Task: estimate the r²SCAN result for alpha-Si3N4 (P31c).
Answer: strongest infrared line between 770 and 1250 cm⁻¹ 848 cm⁻¹, share of the strongest infrared line between 770 and 1250 cm⁻¹ in the strength of all 27 %, strength of the strongest infrared line between 770 and 1250 cm⁻¹ 2463 km/mol per formula unit and strength per volume of all the infrared lines between 770 and 1250 cm⁻¹ 110.23 km/mol per Å³

Q: What does r²SCAN give for O4 P1 Sc1 (No. 88)?
A: The strongest infrared line between 770 and 1250 cm⁻¹ is 975 cm⁻¹, the share of the strongest infrared line between 770 and 1250 cm⁻¹ in the strength of all is 41 %, the strength of the strongest infrared line between 770 and 1250 cm⁻¹ is 2560 km/mol per formula unit and the strength per volume of all the infrared lines between 770 and 1250 cm⁻¹ is 58.75 km/mol per Å³.

Q: What does r²SCAN give for Be1 K2 O10 Si4 (No. 14) (remark: with a line 82% as strong at 926 cm⁻¹)?
A: The strongest infrared line between 770 and 1250 cm⁻¹ is 972 cm⁻¹.

Q: What does r2SCAN+rVV10 give for O7 P2 Te1 (No. 2) (window: 770 1250)?
A: The strongest infrared line between 770 and 1250 cm⁻¹ is 954 cm⁻¹, the strength of the strongest infrared line between 770 and 1250 cm⁻¹ is 2407 km/mol per formula unit, the strength per volume of all the infrared lines between 770 and 1250 cm⁻¹ is 63.66 km/mol per Å³, the share of the strongest infrared line between 770 and 1250 cm⁻¹ in the strength of all is 22 % and the highest vibration at Γ, without the longitudinal shift is 1219 cm⁻¹.

Task: estimate the LDA result for B3 O8 Si1 Y1 (No. 19) (window: 770 1250) (remark: with a line 99% as strong at 966 cm⁻¹).
Answer: strongest infrared line between 770 and 1250 cm⁻¹ 793 cm⁻¹